DFT results

We ran DFT (PBEsol) on Sr2NiI [No. 11] and found that its mean atomic volume is 31.6 Å3/atom. We ran HSE06 hybrid DFT on Sc5MnPd4 [No. 123] (spins alternating (100) planes) and found that its calculated band gap is 0.00 eV.